Simulation summary

[HISS] Zn7Al [I4/mmm], (100) surface, 3.9 Å film: computed bandgap = 0.0 eV
[DFT (r2SCAN)] In2AgAsSe2 [I-4m2], (1 0 0)-oriented surface, 6.4 Å thick film: mean nearest-neighbour distance = 2.599 Å, film thickness t from the outermost nuclear positions = 4.878 Å, min. internuclear distance = 2.535 Å
[DFT (r2SCAN)] AlMg2NaSe2S2 [Fmm2]: average electron effective mass = 0.27 m_e
[HISS+SOC] GaRh2Ta [P4/mmm], (1 1 0)-oriented surface, 6.1 Å thick film: E_vac − E_F = 4.6 eV
[DFT (LDA)] Mg4In2N [I41/amd], (110) surface, 6.2 Å film: E_vac − E_F = 3.9 eV
[v2-sregTM] Y6SbP2S3 [C2/m]: density of electronic states g(E) within roughly 0.4 eV on either side of the Fermi level = 0.312 states/eV per atom
[hybrid DFT (HSE06)] Cu2Ni7 [P-62m], (10-10)-oriented surface, 5.9 Å thick film: magnetic moment per atom = 0.7 μ_B/atom
[r2SCAN+SOC] Al4PtRu3 [R-3m], (11-20)-oriented surface, 8.4 Å thick film: E_vac − E_F = 4.8 eV
[rVV10] HfTi2VSe8 [P2/m], sheet, 1 layer: magnetic moment per atom = 0.1 μ_B/atom
[hybrid DFT (HSE06)] AlCo2Mn [Fm-3m], Ir incorporated on the Co sublattice (Ir_Co), on 1 of 16 sublattice sites: density of electronic states g(E) within roughly 0.4 eV on either side of the Fermi level = 0.402 states/eV per atom, degree of spin polarisation around E_F = -23.26 %, cell spin magnetic moment = 41.81 μ_B, largest single-site spin moment (m_max) = 3.511 μ_B
[MGGAC] NbFeBa2O6 [Fm-3m] (remark: not the ground state; doubtful): average electron effective mass = 0.77 m_e
[DFT (PBEsol)] Lu2O2Se [P-3m1], (11-20)-oriented surface, 3.7 Å thick film: IP = 5.0 eV
[hybrid DFT (HSE06)] K2MoCl4Br2 [C2/m]: computed bandgap = 1.4 eV
[BEEF-vdW] Ga2Ti3N [P4132], C incorporated on the N sublattice (C_N), on 1 of 4 sublattice sites: ΔE_sub = 1.9 eV
[DFT (r2SCAN)] AlCu4CoRu2 [R3m], Mn incorporated on the Ru sublattice (Mn_Ru) (next to 3 Al, 1 Co, 7 Cu and 3 Ru), on 1 of 8 sublattice sites: ΔE_sub = -0.4 eV
[DFT (PBEsol)] SnSi7 [P21/m], neutral F in an interstitial position (F_i), supercell size: 32 atoms: density of electronic states g(E) within roughly 0.4 eV on either side of the Fermi level = 0.088 states/eV per atom
[DFT (PBEsol)] InPtRhSc [I-4m2], (1 0 0)-oriented surface, 10.7 Å thick film: computed bandgap = 0.0 eV
[r2SCAN+rVV10] CoSb2F12 [P-1]: a-axis lattice constant = 4.943 Å, length of lattice vector b = 5.355 Å, lattice parameter c = 8.512 Å, ρ = 4.605 g/cm^3, mean nearest-neighbour distance = 1.905 Å, average interlayer spacing = 8.121 Å
[hybrid DFT (HSE06)] BaAg2SiSe2Te2 [C2], neutral Si-on-Te antisite, 32-atom cell, from the pure elements (remark: doubtful: it includes the strain energy of another functional's geometry): defect formation enthalpy ΔH_f = 2.8 eV
[HSE12s] Ti2Te3 [C2/m], (0 1 0)-oriented surface, 3.7 Å thick film: computed bandgap = 1.3 eV
[LAK] SnSSe [P63mc], sheet, 3 layers: average electron effective mass = 0.35 m_e
[hybrid DFT (HSE06)] In3Ga3As5Sb [Pmm2], Bi substituting for Sb, 1 in 4: computed E_gap (HOMO-LUMO) = 0.165 eV
[MS-B86bl] B2 AlRu: density of electronic states g(E) within roughly 0.4 eV on either side of the Fermi level = 0.753 states/eV per atom
[DFT (PBEsol)] Mn2Cu2Ca3As4 [P-3m1]: density of electronic states g(E) within roughly 0.4 eV on either side of the Fermi level = 0.321 states/eV per atom, largest single-site spin moment (m_max) = 3.408 μ_B